When monoclinic ordered Cd0.25Zn0.75O [No. 8] (biaxial ε∥ = +2.4%, (001) plane) is calculated with GGA-PBEsol, the a-axis lattice constant is 12.46 Å, the lattice parameter b is 3.381 Å, the c-axis lattice parameter is 5.659 Å, the crystallographic density Dx is 5.955 g/cm³, the mean nearest-neighbour distance is 2.004 Å and the shortest bond length from Zn to its first coordination sphere is 1.963 Å.
When half-Heusler YPdSb [No. 216] is calculated with GGA-PBEsol, the calculated energy gap is 0.24 eV.
When Nb3Pt2Al7 [Fmmm] is calculated with GGA-PBEsol, the calculated energy gap is 0.00 eV.
We ran vdW-DF-cx on tetragonal LiPt6Pd [No. 123] (uniaxially strained by -1% along [001]) and found that its average DOS within approximately ±0.2 eV of the Fermi level is 1.065 states/eV per atom.
We ran GGA-PBE on NbMo [Cmmm] (+3.6% shear strain between [010] and [001]) and found that its mean nearest-neighbour distance is 2.781 Å, its shortest bond length from Nb to its first coordination sphere is 2.781 Å and its longest Nb–X distance (X = first-shell neighbor) is 2.811 Å.
When monoclinic Ga2Al2NSb3 [No. 6] is calculated with MACE-MPA-0 (machine-learned potential) (remark: without LO-TO splitting), the ω_max(Γ) is 578 cm⁻¹.
When hexagonal ScZn2Te3F [No. 187] is calculated with PET-MAD-S 1.6 (machine-learned potential), the formation energy per atom is -1.18 eV atom⁻¹.
When NiFe [R-3m] (+0.5% biaxial strain in the (0001) plane) is calculated with GGA-PBEsol, the (0001) out-of-plane strain is -0.253 %.